First-principles data

Within r2SCAN+rVV10, the etch step (*O)SiF3 + PF3(g) → *OPF2 + SiF4(g) (PF3 breaking the last Si-O back bond; once the site has reacted with 1 HF) on α-quartz SiO2(0001) with a geminal silanol density of 9.7 nm⁻² (supercell cross-section 1.44 nm²) (remark: this method missed its lab check on barriers) is found to have an activation barrier (from the adsorbed state) of 2.27 eV, a transition-state energy (relative to the separated reactants) of 2.04 eV, a reverse barrier (from the adsorbed products) of 1.97 eV and an overall barrier (largest rise from any state to a later one, desorption included) of 2.27 eV.
An O atom (bonded to 3 In and 1 Ga at 1.97 to 2.22 Å) in In-Ga-O in the amorphous phase (In:Ga at. ratio 2:1) (sample 3, generated by quenching, no defect introduced) was studied in HSE06 on r2SCAN geometries (remark: such values missed their lab check; a learned potential made the glass), where its quadrupole coupling C_Q of ¹⁷O equals 1.60 MHz.
The band of the O-H stretch of hydrogen-bonded OH bonded to two Al (the lower in wavenumber of 2 such; 2 modes per cell) at the reacting site before the step O-SiMe3* + TiCl4 → O-TiCl3* + SiMe3Cl (earlier: SiMe3(NMe2) binds at O-H and loses NMe2 as HNMe2) on hydroxylated α-Al2O3(0001) surface with 15.3 bridging OH groups per nm² (supercell cross-section 1.4 nm²) was studied in r2SCAN+rVV10, where its mean length of the stretching bonds equals 0.973 Å, its Cartesian force constant between the bond's two atoms (along the bond) equals 43.9 eV/Å² and its hydrogen-bond length from H to O equals 2.08 Å.
diffusion of the interstitial H along the coincidence interface of Si-terminated CoSi2(111) with N-terminated wurtzite AlN(000-1) (periodic interface cell with 9:13 surface cells, 13.9° between the lattices, AlN strain 0.7% × 0.7%) was studied in DFT (r2SCAN) (remark: this method missed its lab check; an idealized interface), where its migration barrier (along [-101]) equals 1.02 eV, its migration barrier (along [1-21]) equals 1.02 eV, its migration barrier in the easiest direction minus the bulk's equals 0.82 eV and its migration barrier in the easiest direction minus the bulk's, plus the segregation energy equals -0.19 eV.
The 16 non-hydroxyl O atoms (those within 4 Å of the defect) at interstitial H (charge +1; as a hydroxyl; nearest metals Ga at 2.4 Å, Ga at 2.5 Å, Ga at 2.5 Å, Zn at 2.6 Å and In at 3.1 Å) in amorphous In-Ga-Zn-O (In:Ga:Zn = 1:3:2) was studied in DFT (r2SCAN) (remark: not checked against measurements; a learned potential made the glass; without the cell's charged background, about 0.2 eV higher per unit of positive charge), where its mean initial-state O 1s binding-energy shift (relative to the same atoms without the defect) equals 0.26 eV.
Within r2SCAN+rVV10, the band of the scissor of NH2 bonded to Si (5 modes per cell) at the reacting site before the step Ru(dmbd)(CO)3 → Ru(dmbd)(CO)2* + CO (dmbd = 2,3-dimethylbutadiene) on β-Si3N4(0001) with surface densities of 6.0 nm⁻² for NH2 and 6.0 nm⁻² for NH (supercell cross-section 1.5 nm²) (remark: such values missed their lab check in r2SCAN+rVV10) is found to have a harmonic wavenumber of the band's lowest mode of 1522 cm-1, a harmonic wavenumber of the band's highest mode of 1535 cm-1, a harmonic wavenumber (as seen by a field normal to the surface) of 1535 cm-1 and a harmonic wavenumber (as seen by a field parallel to the surface) of 1524 cm-1.
Within LDA on r2SCAN+rVV10 geometries, a free-standing (100) slab of polar orthorhombic (Pca21) Hf0.5Zr0.5O2 with 6 cation layers (c-axis polar, Hf and Zr planes alternating, (1×2) cell, no adsorbates, 1 Ba substituted for Hf and 1 O vacancy in each 51 Å² cell, dopants in the cation layer just below the surface at the face of lower vacuum level before doping) (remark: not checked against measurements; includes a lasting rearrangement of the host) is found to have a solution energy (taking up rock-salt BaO and giving off monoclinic HfO2) of 0.326 eV per Ba and a change on doping in the vacuum-level step (face with the higher vacuum level before doping minus face with the lower vacuum level before doping) of 0.33 eV.
Within optB88-vdW//rev-vdW-DF2, C2H5* on Mo(110) at an EtCp precoverage of 2.3 nm⁻² (cell cross-section 1.75 nm^2) (remark: the same calculation in rev-vdW-DF2 missed its lab check on clean surfaces) is found to have a formation energy (against CH4(g) and H2(g)) of 0.94 eV.
The recoil ejection of H from the surface of Si(111), with one H on each top Si atom, then modified (added HF: 5.2 per nm²) (kick along the outward normal to the H atom, which has 1 H-Si bond to the surface and lies 1.44 Å below the highest atom, 1.15 nm² cell at 0 K) was studied in RPBE on r2SCAN geometries (remark: the same calculation in r2SCAN missed its lab check on differences between elements' cohesive energies), where its frozen-atom removal energy (to take neutral H far away with every atom frozen) equals 3.58 eV.
C on Ge's site next to a vacancy of Ge in diamond-cubic Ge [Fd-3m] (in its lowest form at each charge) was studied in hybrid DFT (HSE06) (remark: the spin is unsure), where its change in formation energy at a hydrostatic volume change of -1.5% (charge 0) equals -228 meV, its change in formation energy at a hydrostatic volume change of +1.5% (charge 0) equals 201 meV, its change in formation energy at -2% biaxial strain in the (001) plane in the most favourable orientation (charge 0) equals -591 meV, its change in formation energy at +2% biaxial strain in the (001) plane in the most favourable orientation (charge 0) equals 234 meV, its change in formation energy at -1% strain under uniaxial stress along [110] in the most favourable orientation (charge 0) equals -238 meV and its change in formation energy at +1% strain under uniaxial stress along [110] in the most favourable orientation (charge 0) equals 7 meV.
the reaction Cu(hfac)(cod)* + O* → Cu(hfac)* + cyclo[CH(O)CH2CH2CHCHCH2CH2CH]* on Cu(111) (cod: 1,5-cyclooctadiene, hfac: hexafluoroacetylacetonate) was studied in harmonic transition-state theory on optB88-vdW//rev-vdW-DF2 (remark: the same calculation in rev-vdW-DF2 missed its lab check on barriers; the saddle is only one stage's, and another may be higher; the barrier may be far too high, as the path may not begin at the reactant's lowest pose; DFT didn't follow the whole path), where its log10 of the forward rate constant in s⁻¹ (200 °C, per site at unit coverages) equals -0.8, its log10 of the forward rate constant in s⁻¹ (300 °C, per site at unit coverages) equals 1.4, its log10 of the forward rate constant in s⁻¹ (400 °C, per site at unit coverages) equals 2.9 and its log10 of the backward rate constant in s⁻¹ (300 °C, per site at unit coverages) equals 4.4.
Within r2SCAN+rVV10, polar orthorhombic (Pca21) ZrO2 with La on 6.25% of the cation sites and compensating vacancies on 1.56% of the O sites ((111) epitaxial film, -3% biaxial strain, alloy modeled by one Zr30La2O63 SQS) is found to have a mean bond length of La of 2.397 Å.
An F atom (in ClF2; bonded to Cl; F-Cl 1.71 Å) of reacted ClF3 (split into ClF2 (on O) and F (on Hf)) on fluorinated monoclinic HfO2(001) surface with 7.6 bridging F atoms per nm² (adsorption density 0.95 nm⁻²) was studied in HSE06 ΔSCF on r2SCAN+rVV10 geometries (remark: its lab check passed, but had no case like this; one of several forms of this termination; the surface is metastable, as it has a lower form; other products may be lower), where its core-level F 1s binding energy (from the vacuum level of the adsorbate-free surface, calibrated to one measured line) equals 690.37 eV.
A surface Ir atom (bonded to H and 9 Ir; 1.2 Å below the adsorbate-free surface's top heavy atom) beside intact adsorbed AlH3(NMe3) on p(2×2)-O/Ir(111) (0.25 ML, fcc hollow) (adsorption density 0.98 nm⁻²) was studied in r2SCAN on r2SCAN+rVV10 geometries (remark: at best metastable, as a reacted form is lower), where its Bader charge of Ir (ground state) equals -0.04 e and its Bader charge of Ir (with the core hole, counting its charge) equals -0.20 e.
near-interfacial H_i defect in an a-HfO2/a-Al2O3 stack (z = 1.1 Å into a-Al2O3 (z = 0 at interface 1), nearest bonded atoms 1 O at q = +1, 1 Al and 1 Hf at q = -1) was studied in DFT (r2SCAN) (remark: one site in one model; its depth differs with its charge; the same calculation in HSE06 missed its lab check), where its transition level above valence band of amorphous HfO2 (+1/-1) equals 2.81 eV.
the reaction Ni(CO)4* → Ni(CO)3* + CO* on Al/Ni-terminated NiAl(110) precovered with 2.1 CH3CH(CH2)CH3 per nm² (cell cross-section 0.94 nm^2) was studied in harmonic transition-state theory on RPBE//rev-vdW-DF2 (remark: an adsorbed state may be short-lived; no saddle, as the path falls straight to the products; may be too fast, as any rise to the separated fragments isn't counted; the reactant is unbound in this method, so this means little), where its log10 of the forward rate constant in s⁻¹ (200 °C) equals 13.0, its log10 of the forward rate constant in s⁻¹ (300 °C) equals 13.1 and its log10 of the forward rate constant in s⁻¹ (400 °C) equals 13.1.